DFT (r2SCAN) gives the (20-23) surface of WAlC2 (space group P63/mmc) a surface energy σ of 1.76 J m-2.
DFT (r2SCAN) gives NaPrP$_{2}$S$_{6}$ (space group P2$_{1}$/c) a bulk elastic modulus of 29 GPa.
DFT (r2SCAN) gives monoclinic WO3 (space group P21/c) a minimum optical vibrational frequency of 36 1/cm and a Reststrahlen band width (Re ε < 0) within 770–1250 cm⁻¹ of 153 1/cm.
DFT (r2SCAN) predicts that the (11$\bar{2}$1) face of KAg$_{3}$Au$_{2}$ (space group P6/mmm) has an electron work function of 3.62 eV.
r2SCAN+rVV10 gives InSiPS (space group Pmn2$_{1}$) an E$_{form}$ of -0.35 eV per atom.
DFT (r2SCAN) predicts that Mg$_{8}$Ti$_{3}$TaCO$_{7}$N$_{4}$ (space group P3m1) has a V/N of 9.6 Å^3/atom.
DFT (r2SCAN) predicts that WRe$_{8}$Ru (space group Amm2) has a V/N of 14.7 Å^3/atom.
DFT (r2SCAN) gives ordered Ta$_{0.5}$Nb$_{0.5}$Ni$_{4}$ (space group P4/m) a calculated energy gap of 0.00 eV.